First-principles data

- a-GaZnO (Ga:Zn = 2:1), Ga atom (bonded to 4 O; 3.72 Å from the defect) at interstitial H (charge +1; as a hydroxyl; nearest metals Ga at 2.2 Å, Ga at 2.4 Å, Ga at 2.6 Å, Ga at 3.1 Å and Zn at 3.3 Å): HSE06 on r2SCAN geometries (remark: such values missed their lab check; a learned potential made the glass) quadrupole coupling C_Q of ⁷¹Ga 25.3 MHz
- 4H-silicon carbide, substitutional Cd impurity at the C site (CdC), 4H polytype, 1×10²⁰ cm⁻³ neutral defects on hexagonal C sites, 2 unpaired electrons each, orientational average: HSE06 (partly with r2SCAN force constants) + T-matrix and Boltzmann transport (remark: the same calculation in r2SCAN missed its lab check; leaves out scattering by the defect's spin or reorientation; from a small supercell, whose images affect the defect strongly) lattice thermal conductivity at 300 K (with only the defect's mass change) 168 W/(m K), lattice thermal conductivity at 300 K (with only the defect's force-constant change) 182 W/(m K)
- hydroxylated monoclinic HfO2(001), with 7.6 bridging OH per nm², Hf atom (bonded to 3 N and 2 C, and to 2 O of the surface) of intact adsorbed HfCp(NMe2)3, coverage 0.95 per nm²: PBEsol ΔSCF on r2SCAN+rVV10 geometries (remark: its lab check passed, but had no case like this; partly dissociated, with a bond stretched by over 18%; at best metastable, as a reacted form is lower; less sure for a transition metal in a compound) core-level Hf 4f7/2 binding-energy shift (relative to the substrate's own line) -0.64 eV
- amorphous mixed oxide of indium, gallium and zinc in the atomic proportions 3:2:1, O atom (neighbours Ga at 2.02 Å (which has 5 O), In at 2.09 Å (5 O), In at 2.12 Å (4 O), In at 2.35 Å (6 O)), quenched structure 5, no defects, broadening of 1 eV, energy axis shifted so the ZnO peak matches experiment: r2SCAN with a full core hole (remark: such values missed their lab check; a learned potential made the glass) onset of the O K-edge absorption (where the cross-section reaches 0.25 Mb) 531.83 eV, centroid of the O K-edge absorption (over 528 to 548 eV) 538.34 eV, peak energy of the O K-edge absorption (1st of 4 peaks) 533.3 eV, peak energy of the O K-edge absorption (2nd of 4 peaks) 536.1 eV, peak energy of the O K-edge absorption (3rd of 4 peaks) 537.7 eV, peak energy of the O K-edge absorption (4th of 4 peaks) 539.3 eV
- transition state of chlorine in-diffusion at the Si–Ti-terminated Ti5Si3(0001) surface, 2.1 Cl atoms per nm², between the lowest-energy surface and subsurface (depth ≤ 2.15 Å) sites: rev-vdW-DF2 largest displacement of a host atom 0.38 Å, strain energy of the host lattice 1.01 eV
- luzonite Ga0.75Al0.25As in P-43m, N in an interstitial position (N(i)), chemically ordered alloy: DD-RSH-CAM (remark: a lower state may be missing; this method missed its lab check) transition level above valence band (+1/0) 0.13 eV, transition level below conduction band (+1/0) 1.76 eV, transition level above valence band (0/-1) 0.88 eV, transition level below conduction band (0/-1) 1.01 eV
- gallium arsenide in F-43m, (111)[1-10] shear loading, all other σ_ij = 0: r2SCAN (remark: not checked against measurements) engineering shear strain at the peak stress 31.5 %
- Nb4N3 in I4/mmm, vacancy-assisted Ti migration, occupying the Nb lattice site, associated with a missing Nb atom: PBEsol on r2SCAN geometries (remark: not checked against measurements; activation energies built on it missed their lab check) migration barrier (within the (001) plane) 3.61 eV, upper bound on the migration barrier (in all three dimensions) 4.30 eV, top of the highest hop in which the guest moves (above the lowest guest-vacancy pair) 3.61 eV
- polar Pca2₁ phase of HfO2 with 6.25 cat.% La and compensating vacancies on 1.56% of O sites, in-plane cell vectors of the polar phase's (111) plane scaled by 0% biaxial strain, own orientation of lowest energy, one special quasi-random Hf30La2O63 cell: PBEsol (remark: not checked against measurements) shortest edge of the pseudocubic cell 5.045 Å, middle edge of the pseudocubic cell 5.093 Å, longest edge of the pseudocubic cell 5.255 Å
- iron in Im-3m, cleavage through a sheet of Al on Fe sites in the (100) plane, Al coverage 3.22 atoms nm⁻² or 1 per 4 primitive 1×1 cells, no net cell charge, cleavage through a 1.39 Å interlayer gap: PBEsol traction (at a rigid opening of 0.25 Å) 25.7 GPa, traction (at a rigid opening of 0.45 Å) 34.9 GPa, traction (at a rigid opening of 0.65 Å) 37.4 GPa, traction (at a rigid opening of 0.9 Å) 32.6 GPa, traction (at a rigid opening of 1.4 Å) 19.5 GPa, traction (at a rigid opening of 2.2 Å) 8.95 GPa
- intermediate in the insertion reaction ZrCl4 + SiHCl → Zr(SiHCl2)Cl3 in the gas phase, singlet spin state, has both the bonds the reaction breaks and those it forms, lies off the path: ωB97X-D3(BJ) entropy at 298 K and 1 bar relative to the separated reactants -166.4 J/(mol K), Zr-H distance (additional bond between the two reactants) 2.12 Å, Zr-H Mayer bond order (additional bond between the two reactants) 0.26, Zr-Cl distance (additional bond between the two reactants) 2.63 Å, Zr-Cl Mayer bond order (additional bond between the two reactants) 0.45, total Hirshfeld charge on the first reactant's atoms -0.09 e
- a-InGaO (In:Ga = 1:1), O atom (bonded to 2 In and 1 Ga at 1.82 to 2.12 Å), no defects, quench #5: r2SCAN (remark: such values missed their lab check; a learned potential made the glass) quadrupole coupling C_Q of ¹⁷O 4.46 MHz, field-gradient asymmetry η 0.73
- conversion of adsorbed amidine HMe-amd to adsorbed amidinate Me-amd plus adsorbed H on RuAl(110), Al/Ru-terminated, HMe-amd: N,N'-dimethylacetamidine, Me-amd: N,N'-dimethylacetamidinate: rev-vdW-DF2 (remark: not checked against measurements) reaction energy (each species adsorbed separately) -0.33 eV
- TS(CoCl2 + SiH2Cl2 → Co(SiHCl2)Cl + HCl, gas-phase silylation), S = 3/2: ωB97X-D3(BJ) magnitude of the imaginary frequency 43 cm-1, Co-Cl distance (additional bond between the two reactants) 2.31 Å, Co-Cl Mayer bond order (additional bond between the two reactants) 0.55, total Hirshfeld charge on the first reactant's atoms 0.04 e, net spin population on the first reactant's atoms 2.85
- β-Ga2O3 in C2/m, Si on Ga's site next to interstitial O, charge -1, at a 4-fold site of Ga, C1 symmetry, local vibrational mode: the highest of 3: r2SCAN (remark: its lab check passed, but had no case like this; the structure may be metastable in r2SCAN) harmonic wavenumber 936 cm-1, harmonic wavenumber (³⁰Si in place of ²⁸Si at the defect's Si) 934 cm-1, harmonic wavenumber (¹⁸O in place of ¹⁶O at the defect's O) 924 cm-1, harmonic wavenumber (¹⁸O in place of ¹⁶O at an O 1.71 Å from the defect's Si) 911 cm-1
- interstitial H near the interface of Al2O3 on cation-terminated In0.5Ga0.5As(001), 0.1 Å into the amorphous Al2O3 from interface 1, the upper cation-terminated (001) face of In0.5Ga0.5As against Al2O3, bonded to 1 O at charge +1, bonded to 1 O at charge -1: r2SCAN (remark: one site in one model; the H stays a proton, with its electrons on the stack's own atoms; the same calculation in HSE06 missed its lab check) effective correlation energy U (charge 0) -0.36 eV
- hydroxylated α-cristobalite SiO2(101) (single silanols, 4.9 OH/nm²), C atom (in C10H10O3Y; bonded to H, O and 2 C; one of 2 alike) of the adsorbed product of the step O-Y(C5H5)2* + O3 → O-Y(C5H5)(C5H5O3)* (earlier: YCp3 binds at O-H and loses Cp as CpH), adsorbed at a surface density of 0.61 × 10¹⁴ per cm²: PBEsol ΔSCF on r2SCAN+rVV10 geometries (remark: its lab check passed, but had no case like this; the product may have lower forms) core-level C 1s binding energy (from the vacuum level of the adsorbate-free surface, calibrated to one measured line) 291.70 eV
- SiO2 on pseudomorphic Si0.75Ge0.25(110) with the in-plane lattice constant of Si, Si dangling bond (backed by three Si, a centre of the Pb family) near the interface, 0.9 Å into the Si0.75Ge0.25 from interface 1, total charge 0, reaction: Si-H + HF → Si-F + H2: r2SCAN + harmonic transition-state theory (remark: one path at one site in one model; only H's modes are counted; no tunnelling; not checked against measurements) kinetic isotope effect on the forward rate, hydrogen over deuterium (at 125 °C) 3.5, kinetic isotope effect on the forward rate, hydrogen over deuterium (at 400 °C) 2.4, kinetic isotope effect on the reverse rate, hydrogen over deuterium (at 125 °C) 2.1, kinetic isotope effect on the reverse rate, hydrogen over deuterium (at 400 °C) 2.1
- AlH(CH3)2 + H2 → AlH2(CH3) + CH4 (gas-phase protonolysis): ωB97X-D3(BJ) Al-C distance (reacting bond in the first reactant) 1.95 Å, Al-C Mayer bond order (reacting bond in the first reactant) 1.06, Hirshfeld charge on the Al in the first reactant 0.55 e, H-H distance (reacting bond in the second reactant) 0.76 Å, H-H Mayer bond order (reacting bond in the second reactant) 1.00
- amorphous In-Ga-Zn oxide (In:Ga:Zn = 2:3:1), O atom (bonded to 2 In and 1 Ga; 3.14 Å from the defect) at an O vacancy (charge +2; the missing O was bonded to 1 In and 2 Ga; nearest metals Ga at 2.0 Å, In at 2.0 Å, Ga at 3.0 Å, Ga at 3.1 Å and Ga at 3.5 Å): HSE06 on r2SCAN geometries (remark: such values missed their lab check; a learned potential made the glass) quadrupole coupling C_Q of ¹⁷O 4.82 MHz
- Nb in place of one Cu atom 3.6 Å below the Cu(100) surface: r2SCAN+rVV10 on rescaled rev-vdW-DF2 geometries (remark: the same calculation in rev-vdW-DF2 missed its lab check on pure metals) substitution energy (Nb taken from solid Nb, Cu returned to solid Cu) 1.34 eV, segregation energy (from the like site 5.4 Å deep, negative if this site is favored) 0.10 eV
- amorphous In-Ga-Zn oxide (In:Ga:Zn = 2:1:3), Zn atom (bonded to 4 O at 1.95 to 2.05 Å), defect-free, quenched sample 5: r2SCAN (remark: such values missed their lab check; a learned potential made the glass) quadrupole coupling C_Q of ⁶⁷Zn 21.7 MHz, field-gradient asymmetry η 0.73
- clean InAs(001)-β2(2×4), reaction SiH4(g) → SiH3* + H* (dissociative adsorption) at the two atoms of one dimer (bare As and bare As), first-layer dimer, supercell area 2.96 nm²: transition-state theory on HSE06-D3(BJ)//r2SCAN+rVV10 (remark: r2SCAN+rVV10 missed its lab check on barriers) log10 of the rate of crossing the barrier in s⁻¹ (from the gas at 1 Torr, per free site, 400 °C) -6.8, log10 of the rate of crossing the barrier in s⁻¹ (from the gas at 1 Torr, per free site, 550 °C) -4.9, log10 of the rate of crossing the barrier in s⁻¹ (from the gas at 1 Torr, per free site, 700 °C) -3.5, log10 of the rate constant of crossing the barrier in s⁻¹ (from the adsorbed state, 400 °C) -0.9, log10 of the rate constant of crossing the barrier in s⁻¹ (from the adsorbed state, 550 °C) 1.5, log10 of the rate constant of crossing the barrier in s⁻¹ (from the adsorbed state, 700 °C) 3.2
- the aqueous oxidation of the Si-Ge bond of Si(OH)-Ge at a corner of a ten-atom cage cut from silicon and capped with H, as on a (111) face, with Si elsewhere (a cluster model of SiGe) by H2O2, 3 further explicit waters, etchant at 1 mol/L, multistep oxidation: ωB97M-V/SMD//B3LYP-D4 (remark: this method missed its lab check; ωB97M-V's barriers for Ge and SiGe are far above those from measured etch rates) Gibbs energy barrier at 25 °C (largest rise from the reactants or any minimum reached first) 92.4 kJ/mol, log10 of the Eyring rate per bond in s⁻¹ (25 °C, 1 mol/L of etchant) -3.4, log10 of the second-order Eyring rate constant per bond in L mol⁻¹ s⁻¹ (25 °C, dilute limit) -3.4
- the reactant complex of the gas-phase ligand exchange Nb(CH3)3Cl2 + SiH3N(CH3)2 → Nb(N(CH3)2)(CH3)2Cl2 + SiH3CH3, singlet: PBE0-D3(BJ)//ωB97X-D3(BJ) (remark: not checked against measurements) enthalpy at 298 K relative to the separated reactants -6.0 kJ/mol
- a shorted capacitor of polar (Pca21) HfO2 (111) between Ru(0001) electrodes, 6 cation planes thick, hcp Ru strained to fit the film, abrupt single-domain model, polarization counted from cubic fluorite, with 1/2 H added for each outermost cation at its top interface, polarized toward the top interface: r2SCAN+rVV10 (remark: not checked against measurements) out-of-plane electric field in the film (negative if it opposes the polarization) 0.8 MV/cm
- Ge(111)–Cl (one Cl per surface Ge) after uptake of 14.4 O per nm², reaction 1/2 O2(g) → O(surface), 1.25 nm² supercell: HSE06//r2SCAN+rVV10 (remark: r2SCAN+rVV10 missed its lab check on metals; a rebuilt layer, which a real surface needn't reach) mean reaction energy (from zero up to this coverage) -2.25 eV, mean reaction energy (from 7.2 per nm² up to this coverage) -2.46 eV
- gaseous AlBr2I, name: dibromoiodoaluminium: G0W0@ωB97X-D3(BJ)//ωB97X-D3(BJ) (remark: not checked against measurements) binding energy of occupied level 2 (counted from the highest, with levels of like energy grouped) 10.6 eV, binding energy of occupied level 3 (counted from the highest, with levels of like energy grouped) 11.3 eV, binding energy of occupied level 4 (counted from the highest, with levels of like energy grouped) 11.9 eV, binding energy of occupied level 5 (counted from the highest, with levels of like energy grouped) 12.5 eV, binding energy of occupied level 6 (counted from the highest, with levels of like energy grouped) 12.9 eV, binding energy of occupied level 7 (counted from the highest, with levels of like energy grouped) 14.9 eV
- 2H-WSe2 (space group P63/mmc) with Cl replacing 2.08% of the Se atoms (6.7×10²⁰ cm⁻³), bulk layered compound, periodic impurities in the neutral charge state, lattice vectors from r2SCAN+rVV10 before doping, SOC off: r2SCAN on r2SCAN+rVV10 geometries (remark: not checked against measurements) energy of the conduction valley at 0.25 of the way from K to H relative to the band edge (undoped host) 0.255 eV, change on doping in the energy of the conduction valley at 0.25 of the way from K to H relative to the band edge 0.053 eV, depth of the valence valley at K below the valence band edge (undoped host) 0.225 eV, change on doping in the depth of the valence valley at K below the valence band edge -0.001 eV
- C replacing N in a stack of amorphous HfO2 and amorphous SiO2 between TiN(001) electrodes, O excess 1.7 nm⁻², in the electrode's outer plane at interface 1 (with the amorphous HfO2), at a site bonded to 5 Ti, 8.6×10¹³ per cm²: PBEsol (remark: one site in one model; not checked against measurements) formation energy at the electrode's Fermi level (against graphite and N2 molecules) 2.35 eV
- a bilayer of α-In2Se3-type In2S3 (fourfold side down) on α-In2Se3-type In2S3 (fourfold side up) in AcBbA AbBcA stacking, under a vertical pressure of 4 GPa, sites lettered from the bottom, anions in capitals: LDA (remark: not checked against measurements; a layer's own planes slip at some shifts, so it may keep its form only by symmetry) energy (enthalpy) relative to AcBbA BcCaB stacking 322.73 meV per unit cell, interlayer spacing between the facing atomic planes 3.188 Å
- F⁻-mediated aqueous cleavage, with NH4⁺, of the Si-Si bond of Si(OH)2-Si on a cage edge, in a ten-atom silicon cluster model capped with H mimicking a (100) face, 1 M pre-complexed etchant, +3 explicit H2O, associative route: B3LYP-D4/C-PCM (remark: this method missed its lab check) Gibbs energy rise at 25 °C (between the two points that set ωB97M-V's barrier) 53.5 kJ/mol